Computed values

tetragonal GaCdAgTe3 (1 1 0) (space group I-42d, tetragonal) by DFT (r2SCAN) → surface energy 0.3 J/m²